First-principles data

r2SCAN+U run on inverse trirutile Cr₂WO₆ [P4₂/mnm, No. 136] finished: phonon mean free path at 50% cumulative lattice thermal conductivity at 300 K (BTE, r2SCAN+U) = 154.9 nm, four-phonon scattering fraction for heat-carrying modes at 300 K from the Boltzmann transport equation with r2SCAN+U = 2.9 %, increase in κ_L for isotopically pure versus natural material at 300 K in r2SCAN+U = 1.38 %
DFT-HSE06 run on CdZn2O3 [Cmc21] finished: calculated E_g^dir = 1.86 eV
r2SCAN+rVV10 run on TaSbO₅ [Cc, No. 9] finished: magnetization M = 0.00 μB/atom
r2SCAN+rVV10 run on ScGaS₃ [Cmc2₁, No. 36], (010) surface plane finished: surface energy = 0.13 J m-2